Compound  Symmetry  System  Functional  Remark  Result
Zr2LiS3  No. 194  -  r²SCAN  the magnetic order is undecided  net spin moment 0.13 μB per atom
Sc2NiCu  Amm2  (110) surface, no spin  r²SCAN  -  workfunction 3.34 eV
V2Sn  I4/mmm  -  r²SCAN  -  shear elastic modulus 86 GPa; E 207 GPa
WAl2N4  No. 65  -  r²SCAN  -  net spin moment 0.00 μB per atom
BeNiMn6Nb4  No. 164  -  GGA-PBEsol  -  cell volume per atom 12.5 Å³ per atom
Th2TaOs5O2  I4/mmm  -  r²SCAN  -  K0 201 GPa
Ti3Cu4O8  No. 10  (110) surface plane  r²SCAN  -  surface energy σ 0.76 J/m²
TiZnN2  No. 26  -  HSE  -  calculated minimum direct band gap 3.74 eV